Task: estimate the PBE+D3(BJ) result for SnZrO4 [#164].
Answer: formation energy per atom -2.40 eV per atom

Q: What does DFT-PBE give for TiHfPb2O6 [#123] (remark: doubtful: it includes the strain energy of another functional's geometry)?
A: The formation energy per atom is -2.46 eV per atom.

Task: estimate the MACE-MPA-0 (machine-learned potential) result for InAl2N3 [#164].
Answer: formation energy per atom -0.65 eV per atom

Task: estimate the DFT-PBEsol result for ZnMnCa2O6 [#123].
Answer: formation energy per atom -1.94 eV per atom

Task: estimate the DFT (r2SCAN) result for SnCu2GeO6 [#146].
Answer: formation energy per atom -1.27 eV per atom

Q: What does PET-OMAD-S (machine-learned potential) give for CdSiN2 [#156]?
A: The formation energy per atom is -0.24 eV per atom.

Task: estimate the PBE+U result for CoCs2SiO4 [#36].
Answer: formation energy per atom -2.32 eV per atom

Task: estimate the DFT-PBEsol result for RuZrGe2Si2 [#5].
Answer: formation energy per atom -0.37 eV per atom